{"compound": "one added water molecule, intact or split into two hydroxyls, in amorphous In-Ga oxide (In:Ga = 1:5)", "system": "charge 0, as two hydroxyls, with O bonded to Ga at 1.94 Å, In at 2.18 Å, In at 2.62 Å, and O bonded to Ga at 2.06 Å, In at 2.15 Å", "method": "r²SCAN", "remark": "a learned potential made the glass", "maximum harmonic wavenumber ν̃_max of the defect atoms, host held fixed [cm⁻¹]": 3656, "mean q_Bader of that O [e]": -1.29}
{"compound": "(O2)_i in a-GaZnO (Ga:Zn = 2:1)", "system": "defect charge 0, O2 in the triplet state, with no O–metal bonding", "method": "r²SCAN", "remark": "a learned potential made the glass", "maximum harmonic wavenumber ν̃_max of the defect atoms, host held fixed [cm⁻¹]": 1593, "mean q_Bader of that O [e]": -0.04}
{"compound": "F_O defect in a-In-Ga-Zn-O with a cation ratio of In:Ga:Zn = 3:1:1", "system": "charge +1, as a fluoride ion, with F bonded to Ga at 1.97 Å, In at 2.29 Å, In at 2.52 Å, In at 2.61 Å", "method": "r²SCAN", "remark": "a learned potential made the glass", "maximum harmonic wavenumber ν̃_max of the defect atoms, host held fixed [cm⁻¹]": 372, "QTAIM charge of that F atom [e]": -0.81}
{"compound": "amorphous gallium zinc oxide (Ga:Zn = 5:1 in atomic ratio) with interstitial oxygen", "system": "charge -2, as an oxide ion, with O bonded to Ga at 1.98 Å, Ga at 2.00 Å, Zn at 2.01 Å", "method": "r²SCAN", "remark": "a learned potential made the glass", "maximum harmonic wavenumber ν̃_max of the defect atoms, host held fixed [cm⁻¹]": 511, "QTAIM charge of that O atom [e]": -1.32}
{"compound": "interstitial O in amorphous In-Ga-Zn oxide (In:Ga:Zn = 2:1:2)", "system": "charge -2, as an oxide ion, with O bonded to Zn at 1.97 Å, In at 2.07 Å, Zn at 2.09 Å, In at 2.13 Å", "method": "r²SCAN", "remark": "a learned potential made the glass", "maximum harmonic wavenumber ν̃_max of the defect atoms, host held fixed [cm⁻¹]": 586, "QTAIM charge of that O atom [e]": -1.30}